| crystal | symmetry | theory | result |
|---|---|---|---|
| Ag$_{3}$O$_{2}$ | #71 | PBEsol | ρ 8.60 g/cm3; Fermi-level density of states 0.47 per eV per atom |
| Na2SrSbH | I4/mcm | r2SCAN+rVV10 | averaged effective mass of the heavier carrier type (electron or hole) 0.43 m₀; electron–hole directional contrast 10.3 |
| AgScS$_{2}$ | #156 | r2SCAN+rVV10 | orientation-averaged dn/dp 12.12 10⁻³ per GPa; max. AOFM for longitudinal acoustic waves 17.38 10⁻¹⁵ s³/kg; maximum Brillouin figure of merit n⁷p²/(ρv) 1733 10⁻⁹ m² s/kg |
| Cs$_{2}$SnAs$_{2}$ | #72 | HSE06 | computed energy band gap 1.6 eV |